Calculations on the band of the bend of OH bonded to Si (mixed with the Si-O stretch of OH bonded to Si; motion of the slab's own bonds; the higher in wavenumber of 2 such; one mode per cell) at the reacting site before the step O-HfCl3* + O → O-HfOCl2* + Cl (earlier: HfCl4 binds at O-H and loses Cl as HCl) on α-cristobalite SiO2(101) surface with 4.9 single silanol groups per nm² (1.6 nm² cell) with rev-vdW-DF2 (remark: such values missed their lab check in r2SCAN+rVV10) yield a band position (harmonic approximation) of 957 cm⁻¹.
Calculations on Ca on Ga's site next to interstitial F in wurtzite GaN (P63mc) (charge -1, C1 symmetry, local vibrational mode: the 2nd highest of 9, mostly of atoms other than the defect's F) with PBEsol at r2SCAN's lattice (remark: may lie within the host's longitudinal optical band) yield a harmonic wavenumber ν̃ of 759 cm⁻¹.
With r2SCAN+rVV10, we obtain for the band of the umbrella of CH3 bonded to N (3 modes per cell) at the reacting site after the step N-H* + Hf(NEtMe)4 → N-Hf(NEtMe)3* + HNEtMe on Si(100)-(2×1), with one NH2 and one H on each dimer, and every NH2 on the same side of the row (1.2 nm² cell) (remark: the product may have lower forms) a harmonic band position averaged over modes with intensities as weights of 1434 cm⁻¹.
With HSE06 at r2SCAN's lattice, we obtain for a C_P-Si_In pair in indium phosphide (InP) (charge 0, C3v symmetry, local vibrational mode: the highest of 6 found about its light atoms, shared by the defect's Si and C) (remark: further local modes may be missing) a harmonic wavenumber for a supercell of 64 lattice sites with single-k-point sampling of 669 cm⁻¹.
Calculations on the band of the antisymmetric C-H stretch of CH2 bonded to Al and C (mixed with the antisymmetric C-H stretch of CH3 bonded to C; one mode per cell) at the reacting site after the step O-H* + AlEt3 → O-AlEt2* + C2H6 on hydroxyl-terminated monoclinic HfO2(-111) with 2.3 terminal and 2.3 bridged OH per nm² (1.3 nm² cell) with r2SCAN+rVV10 (remark: such values missed their lab check in r2SCAN+rVV10; the product may have lower forms) yield a band position (harmonic approximation) of 3011 cm⁻¹, a fundamental frequency in the Morse oscillator model of 2878 cm⁻¹ and a harmonic wavenumber ν̃ of the deuterated analogue (D instead of H) of 2226 cm⁻¹.
Calculations on a P_Si-V_Zr pair in zircon (ZrSiO4) (charge -1, C1 symmetry, local vibrational mode: the highest of 3 found about its light atoms, mainly a stretch of O-P) with HSE06 at r2SCAN's lattice (remark: its lab check passed, but had no case like this) yield a harmonic wavenumber ν̃ of 1190 cm⁻¹.
Calculations on the band of the Ge-Si stretch of Si bonded to three C and Ge (mixed with the skeletal bend at Si bonded to three C and Ge; one mode per cell) at the reacting site after the step Ge-H* + SiMe3(NMe2) → Ge-SiMe3* + HNMe2 on Ge(111), with one H on each top Ge atom (1.2 nm² cell) with r2SCAN+rVV10 (remark: the product may have lower forms) yield a band position (harmonic approximation) of 335 cm⁻¹ and a harmonic wavenumber ν̃ of the deuterated analogue (D instead of H) of 312 cm⁻¹.
Calculations on a Be_B-H_i pair in zinc blende boron arsenide (charge 0, Cs symmetry, local vibrational mode: the highest of 5, mainly a stretch of Be-H) with RPBE at r2SCAN's lattice yield a harmonic wavenumber for a supercell of 64 lattice sites with single-k-point sampling of 1866 cm⁻¹.